Calculated properties

| formula | space group | system | functional | result | lab value |
|---|---|---|---|---|---|
| orthorhombic GeO2 | C2221 | - | GGA-PBEsol | mass per unit volume 3.548 g/cc; mean nearest-neighbor separation 1.739 Å; unit-cell parameter a 5.033 Å; lattice parameter b 9.019 Å; c-axis lattice parameter 8.629 Å; mean Ge-site bond distance (CN = 4) 1.747 Å | GeO2 (phase not stated): density = 4.25 g/cm³ |
| orthorhombic Hf2CoNi3Si4 | C222 | -3% uniaxial strain along [100], other dimensions held | GGA-PBEsol | near-Fermi-level density of states (DOS, window half-width ≈ 0.2 eV) 0.574 states/eV per atom; spin polarisation near the Fermi level 6.74 %; largest atomic spin magnetic moment 0.319 μB; axial stress under uniaxial loading (tensile positive) -10.27 GPa | - |